DFT results

Within BEEF-vdW, cubic Co7Cu (#225) is found to have a bulk modulus K of 179 GPa.
Within LDA, tetragonal CoNi2Ga (#123) is found to have a bulk modulus K of 225 GPa.
Within r²SCAN, LaRuVSi2 (I-4m2) is found to have a bulk modulus K of 113 GPa.
Within r²SCAN, trigonal BiGaSO6 (#149) is found to have a bulk modulus K of 172 GPa.
monoclinic ZrNi3Si2 (#12) was studied in PET-OMat-S (machine-learned potential), where its bulk modulus K equals 172 GPa.
cubic Pd7Cd (#225) was studied in r²SCAN, where its bulk modulus K equals 170 GPa.
Within SevenNet-l3i5 (machine-learned potential), IrCo11 (P-62m) is found to have a bulk modulus K of 163 GPa.
tetragonal ordered Mg0.5Hg0.5PbAs2 (#82) (with the lattice vectors of MgHgSn2As4) was studied in GAM, where its bulk modulus K equals 45 GPa.
monoclinic Ir8AgAu (#10) was studied in HSE06, where its bulk modulus K equals 306 GPa.
Within MACE-MPA-0 (machine-learned potential), FePd (R-3m) is found to have a bulk modulus K of 164 GPa.
Within EAM (force field), tetragonal Ni2AgCu3 (#123) (remark: doubtful: it relaxed to a cell whose proportions differ from the given one's by over 8%) is found to have a bulk modulus K of 114 GPa.
Within r²SCAN, orthorhombic ordered In0.25Al0.75P0.5Sb0.5 (#35) is found to have a bulk modulus K of 66 GPa.
Within PBEsol, rhombohedral Ni2CuIn4 (#166) (with the lattice vectors of Ni2AuIn4) is found to have a bulk modulus K of 70 GPa.
trigonal MoPt3Si5 (#156) was studied in r²SCAN, where its bulk modulus K equals 172 GPa.
CuAg (P21/m) was studied in MACE-MPA-0 (machine-learned potential) (remark: doubtful), where its bulk modulus K equals 103 GPa.
trigonal In5GaP5As (#156) was studied in PET-OMAD-S (machine-learned potential), where its bulk modulus K equals 64 GPa.